[PBEsol] rhombohedral Y3AlO6 (space group R3), 12 GPa: change in volume = -7.176 %
[HSE06] tetragonal Ca2Sr2SiGe (space group P-4m2), 4.5 GPa: change in volume = -10.22 %
[r2SCAN] rhombohedral W3Ti2Si2C7 (space group R3m), 6 GPa: change in volume = -2.620 %
[r2SCAN] trigonal CoNi3SiGe (space group P3m1), 6 GPa: change in volume = -2.574 %
[r2SCAN] tetragonal WMnFeGa (space group P4_222), 10 GPa: change in volume = -3.589 %
[PBEsol] rhombohedral Mg2Sc3MnS8 (space group R-3m), 3 GPa: change in volume = -3.638 %
[r2SCAN] tetragonal Ir2Ni2Cu2AlGa5 (space group I4mm), 8 GPa: change in volume = -4.035 %
[r2SCAN] tetragonal Co2PdGeSi2 (space group P4/mmm), 3 GPa: change in volume = -1.628 %
[r2SCAN+rVV10] trigonal TiMn2Se6 (space group P-3m1), 3 GPa: change in volume = -6.985 %
[r2SCAN+D3(BJ)] Se (space group R-3m), at 4 GPa: change in volume = -10.62 %
[r2SCAN] delta-MoN (space group P6_3mc), 10 GPa: change in volume = -2.685 %
[r2SCAN+rVV10] trigonal SnHfMoS6 (space group P3m1), 2 GPa: change in volume = -4.781 %